Computed values

Formula	System	Theory	Remark	Activation energy of the vacancy hop relative to Zr's own (barrier difference less binding) [eV]
In_Zr substitutional defect in amorphous Zr41Si11N48	avg. over sites	RPBE on r²SCAN geometries	not checked against measurements; a learned potential made the glass; some hops differ from the host atom's; other atoms move most in some hops; sites were chosen for an easy hop of the host's atom	-1.47